Simulation summary

DFT (r2SCAN) gives Ag (Fm-3m) (in tension along [211], other stresses relaxed) (remark: past the first instability in r2SCAN) a d_min(Ag–Ag) at peak stress (neighbor pairs of the unstrained lattice) of 2.81 Å and a max. Ag-Ag interatomic distance at max. stress (zero-strain neighbor list) of 3.27 Å.